Ge-site V at the (111) ESF in Ge [Fd3̄m] (defect charge +1, its bulk site taken as zero) was studied in HSE06 on r2SCAN geometries (VASP) (remark: not checked against measurements; the cell has little or no gap; the charge may not stay on the guest), where its site energy at 1.2 Å from the fault center (cubic stacking) equals -0.010 eV, its site energy at 2.0 Å from the fault center (hexagonal stacking) equals 0.017 eV and its site energy at 5.3 Å from the fault center (cubic stacking) equals -0.022 eV.

Within PBEsol on rescaled r2SCAN geometries (VASP), N on Si's site at the quadruple Shockley stacking fault (4,4) on (0001) in SiC [P63mc] (4H polytype, Zhdanov numbers counted towards the Si face, charge +1, relative to its cubic site in the bulk on the polar fault's lower-energy side) (remark: not checked against measurements; uncertain by about 0.01 eV from the potential step across the fault) is found to have a site energy E_site in hexagonal (ABA) stacking at a distance of 0.9 Å from the central plane of the fault in the anion-face direction of 0.186 eV and a segregation energy in a cubic-stacked layer 1.6 Å from the fault centre towards the cation face of 0.103 eV.

Within r2SCAN (VASP), Ga-site Mn at the (111) ESF in GaAs [F4̄3m] (-1 charge state, referenced to the corresponding bulk site on the energetically favored side of the polar fault) (remark: not checked against measurements; uncertain by about 0.005 eV from the potential step across the fault) is found to have a site energy at 1.2 Å from the fault center toward the anion face (cubic stacking) of 0.000 eV, a site energy at 2.0 Å from the fault center toward the cation face (hexagonal stacking) of -0.016 eV, a site energy E_site in hexagonal (ABA) stacking at a distance of 4.5 Å from the central plane of the fault in the anion-face direction of -0.021 eV, a segregation energy in a cubic-stacked layer 5.3 Å from the fault centre towards the cation face of 0.001 eV and a segregation energy in a cubic-stacked layer 8.6 Å from the fault centre towards the cation face of 0.004 eV.

Sn on Si's site at the coherent twin boundary on (111) in Si [Fd-3m] (charge 0, relative to its site in the bulk) was studied in PBEsol on rescaled r2SCAN geometries (VASP) (remark: not checked against measurements), where its site energy at 1.2 Å from the fault center (hexagonal stacking) equals -0.049 eV and its site energy at 2.0 Å from the fault center (cubic stacking) equals -0.013 eV.